HSE06-D3(BJ)//r2SCAN+rVV10 gives the reaction O-H* + ZrCp(NMe2)3 → O-Zr(C5H5)(NMe2)2* + HNMe2 (ZrCp(NMe2)3 = (cyclopentadienyl)tris(dimethylamido)zirconium) at a full inhibitor layer of butanethiol (bound by BuSH + OH* → C4H9S* + H2O; 3.3 per nm²) on non-crystalline HfO2 with 6.7 surface OH groups per square nanometer (1.19 nm² surface unit cell) (remark: not checked against measurements; a surface atom is drawn up, over an unknown barrier; one patch of a glass that a learned potential made) a reaction energy (from the separated reactants to the adsorbed products) of -0.15 eV and a reaction energy (from the separated reactants to the separated products) of 0.04 eV.